Simulation summary

compound	space group	functional	remark	heat of formation [eV/atom]	experimental value
tetragonal Nb2MnPd9	P4/mmm	hybrid DFT (HSE06)	-	-0.57	-
tetragonal TaNbN	P4/nmm	RPA@r²SCAN	-	-0.76	-
monoclinic Cd2Ru3O8	C2/m	MACE-MPA-0 (machine-learned potential)	-	-1.09	-
cubic CaZn	Pm-3m	mBEEF	-	-0.21	-
rhombohedral Sc2SbS	R-3m	hybrid DFT (HSE06)	doubtful: it includes the strain energy of another functional's geometry	-1.50	-
orthorhombic C3N	Cmmm	LAK	doubtful: it includes the strain energy of another functional's geometry	-0.12	-
orthorhombic Sc2AsSbO8	Cmmm	AM05	doubtful: it includes the strain energy of another functional's geometry	-2.17	-
trigonal PtAuSb2	P-3m1	RPA@r²SCAN	-	-0.22	-
InNi4	Immm	BEEF-vdW	doubtful: it includes the strain energy of another functional's geometry	0.04	-
Sc2O3	R-3c	MACE-MPA-0+D3(BJ) (machine-learned potential)	-	-3.75	Sc2O3 (Ia-3): formation enthalpy = -455.4 kcal/mol (298 K)
IrCo2Ni2	C2/m	PET-OMat-S (machine-learned potential)	-	0.03	-
SnTe	Pm-3m	MS2	-	-0.07	SnTe (Fm-3m): formation enthalpy = -0.321 eV/atom (298.15 K)
tetragonal CaZrN2	I41/amd	hybrid DFT (HSE06)	-	-1.51	-
cubic lithium antimony hexafluoride	Fm-3m	SCAN	doubtful: it includes the strain energy of another functional's geometry	-2.70	-
trigonal BaBiPO6	P312	PBEsol+D3(BJ)	-	-1.89	-
orthorhombic AsInO3	Pnma	SevenNet-l3i5 (machine-learned potential)	-	-1.36	-